Simulation summary

Task: estimate the LAK on r²SCAN geometries result for an O atom (bonded to 2 In, 1 Ga and 1 Zn at 1.83 to 2.59 Å) in InGaZnO4 (amorphous, low density, 5.53 g/cm³) (defect-free, quenched sample 7) (remark: such values missed their lab check; a learned potential made the glass; the sign means little, as η is near 1).
Answer: ¹⁷O NMR quadrupolar coupling parameter C_Q -3.77 MHz

Task: estimate the r²SCAN+rVV10 result for hydroxylated monoclinic-phase HfO2(-111) with 2.3 terminal OH/nm² and 2.3 bridging OH/nm², after adsorbing 0.8 HCl/nm² (1.31 nm² cell).
Answer: shift of the vacuum level from the unmodified surface, relative to the potential deep in the slab 0.25 eV

Q: What does optB88-vdW//rev-vdW-DF2 give for scandium monosilicide(1 3 1) surface (space group #63) (outer planes as cut: Si2/Sc/Sc/Si2 at depths of 0.0/0.4/1.7/2.1 Å, axes: 4.0 × 9.9 × 3.7 Å) (remark: not checked against measurements)?
A: The specific surface energy (at mid-range chemical potentials) is 1.87 J/m^2.

Task: estimate the CCSD(T)//ωB97X-D3(BJ) result for the gas-phase ion-pair formation e⁻ + AsClBr → AsCl⁺ + Br⁻ + e⁻ (remark: not checked against measurements).
Answer: thermodynamic energy threshold E_thr at 0 K 8.20 eV

Q: What does rev-vdW-DF2 give for a layer of surface-bound methylcyclopentadienyl groups on (111)-oriented rhodium (1.57 nm² cell) (remark: a forced packing, past saturation)?
A: The work function at an adsorbate density of 4.5 nm⁻² is 3.77 eV and the adsorbate Bader charge, averaged over the adlayer, at 4.5 adsorbates/nm² is -0.23 e.

Task: estimate the HSE06 result for the aluminum-gold pair (Al_Si–Au_Si) in elemental silicon (charge -1, spin 1/2, about Cs symmetry, nucleus: Si with 3 Si at 2.32 to 2.36 Å and 1 Au at 2.36 Å, 4.11 Å from the atom with the most spin) (remark: rough, as it's sensitive to the k-mesh; the isotropic part lacks core polarization).
Answer: ²⁹Si isotropic hf coupling (A_xx + A_yy + A_zz)/3 25.4 MHz and ²⁹Si anisotropic HFCC A_aniso (A∥ = A_iso + 2A_aniso) 1.54 MHz

Q: What does r²SCAN ΔSCF on r²SCAN+rVV10 geometries give for an O atom (in O2S; bonded to S, and to Cu of the surface; one of 2 alike) of reacted SO2Cl2 (split into O2S (on Cu) and 2 × Cl (on Cu)) on clean Cu(111) (coverage 1.14 per nm²) (remark: its lab check passed, but had no case like this; other products may be lower)?
A: The O 1s core-level binding energy relative to E_F (calibrated against one experimental peak) is 530.73 eV.

Q: What does harmonic transition-state theory on optB88-vdW//rev-vdW-DF2 give for the reaction cyclo[CH(SiCl3)CHCHCHCH]* → (Cp)* + SiCl3* on Ni/Si-terminated NiSi(010) (axes b < a < c) (remark: the same calculation in rev-vdW-DF2 missed its lab check on barriers)?
A: The log10 k_fwd (s⁻¹) at 200 °C is -4.7, the log10 k_fwd (s⁻¹) at 300 °C is -1.4, the log10 k_fwd (s⁻¹) at 400 °C is 0.9, the log10 of the reverse reaction rate per site in s⁻¹ at unit coverages and 300 °C is -4.9 and the common logarithm of the reaction probability per molecule striking the surface from the gas at 300 °C is -1.3.